First-principles data

| compound | symmetry | case | theory | remark | segregation energy to the dislocation for charge state 0, sign chosen so that positive means attraction [eV] |
|---|---|---|---|---|---|
| Si | Fd-3m | interstitial C at the perfect 60° dislocation, Burgers vector 1/2⟨110⟩, line along ⟨110⟩, glide plane (111), core structure: glide set, with a 5/7 ring and its core atoms paired along the line, one defect per 15.4 Å of line | dielectric-dependent r²SCAN hybrid on r²SCAN geometries | the same calculation in r2SCAN missed its lab check | 1.97 |